First-principles data

| crystal | symmetry | case | method | remark | result |
|---|---|---|---|---|---|
| RbCsGeBr2Cl2 | I4mm | - | PET-MAD-S 1.6 (machine-learned potential) | doubtful: the cell and its end members may not have kept one structure | E_mix (ref. CsRbGeBr4 and CsRbGeCl4, both I4mm) 21.30 meV per atom |
| Mn (manganese) | R-3m | at 10 GPa | rev-vdW-DF2 | - | electronic density of states near the Fermi level (within about 0.2 eV) 1.385 states/eV per atom; average vF 3.014 10⁵ m/s |
| PtMnO4 | P-1 | - | r2SCAN+rVV10 | - | theoretical density 7.914 g cm⁻³; average distance from each atom to its closest neighbor 1.929 Å; lattice constant a 2.982 Å; cell parameter along the b axis 5.173 Å; length of lattice vector c 5.205 Å; average of the 6 shortest interatomic distances from the Pt site 2.013 Å |
| TaZrAg | Cmme | - | WC | doubtful: it includes the strain energy of another functional's geometry | ΔHf 0.0 eV atom⁻¹ |